Computed values

Task: estimate the result of a mean-field microkinetic model on RPBE//rev-vdW-DF2 (worse than guessing on published processes) for ZrSi2 thermal ALD on ZrSi2(021), Si-terminated (axes c < a < b), dosing ZrI4, then Si2Cl6, then H2 (doses: 10 Pa for 2 s then 100 Pa for 10 s then 100 Pa for 10 s, with 5 s purges) (remark: this model missed its lab check; some by-products' volatility is assumed; no growth of ZrSi2; that may be false, as this functional puts deposition too far uphill).
Answer: net GPC (Si, 400 °C) 0.015 atoms/nm² and net GPC (Zr, 400 °C) 0.016 atoms/nm²